Calculated properties

DFT (r2SCAN) gives diffusion of the O interstitial or interstitialcy along the (11-22) twin boundary in WC-type TaN (remark: not checked against measurements) a point-defect segregation energy from bulk TaN (negative if exothermic) of -3.87 eV.